{"compound": "TiCoNi2", "space_group": "P4/mmm", "system": "-2% biaxial strain in the (001) plane", "method": "PBEsol+DMFT", "long-time d-shell moment in the paramagnet (maximum over sites) [μ_B]": 0.270, "maximum short-time (τ = 0) d-shell moment [μ_B]": 1.613, "quasi-particle mass in units of the bare band mass": 1.533}
{"compound": "Nb1 O9 Pb4 Ta1", "space_group": "P3c1, no. 158", "method": "MACE-MPA-0 (machine-learned potential)", "elastic stiffness c44 [GPa]": 19.31, "ν_VRH": 0.329, "longitudinal wave speed cL in a polycrystal [km s⁻¹]": 2.935, "transverse sound velocity vt of the polycrystalline aggregate [km s⁻¹]": 1.482, "elastic Debye temperature θD [K]": 192.4}
{"compound": "Li7Nb12S24", "space_group": "P-1", "method": "MACE-MPA-0 (machine-learned potential)", "atomic volume [Å³/atom]": 17.9}
{"compound": "Ag2ZnSiS4", "space_group": "Pc", "system": "+1.5% uniaxial strain along [001]", "method": "MACE-MPA-0 (machine-learned potential)", "total energy per atom referenced to zero strain [meV/atom]": 0.709, "σ_uniaxial (tensile > 0) [GPa]": 0.719}
{"compound": "Cl6 Co1 Ti1", "space_group": "R-3, no. 148", "method": "TASK", "remark": "doubtful", "electron effective mass [mₑ]": 1.51}
{"compound": "Ge1 Se4 Sn1", "space_group": "P-42c, no. 112", "method": "TASK", "electron effective mass [mₑ]": 0.22}
{"compound": "Pb1 Si2", "space_group": "P3m1, no. 156", "method": "SCAN", "DOS near EF (about ±0.4 eV) [states/eV per atom]": 0.116}
{"compound": "Ni4GeS4Se", "space_group": "R3m", "method": "GGA-PBEsol", "atomic volume [Å³/atom]": 13.9}
{"compound": "bismuthinite (bismuth sulfide)", "system": "-2% strain applied along the [001] axis", "experimental value": "Bi2S3 (Pnma): smallest direct gap 1.7 eV (electrodeposited film)", "method": "M06", "calculated lowest direct band-gap energy E_dir [eV]": 2.783}
{"compound": "LaBiIn2O6", "space_group": "Pmn21", "system": "-0.5% biaxial strain in the (010) plane", "method": "GGA-PBEsol", "cell length a [Å]": 8.124, "b [Å]": 6.034, "c lattice constant [Å]": 5.602, "crystallographic density Dx [g/cm^3]": 8.146, "avg. NN distance rNN [Å]": 2.183, "minimum first-shell coordination distance d_min of O [Å]": 2.133}
{"compound": "In4 La1 Rh2 Y1", "space_group": "C2/m, no. 12", "method": "DFT-LDA", "DOS near EF (about ±0.4 eV) [states/eV per atom]": 0.514}
{"compound": "germanium tetrafluoride (GeF4)", "space_group": "C2/c, no. 15", "system": "(010) plane strained biaxially by +2%", "method": "DD-r2SCANH", "calculated lowest direct band-gap energy E_dir [eV]": 13.24}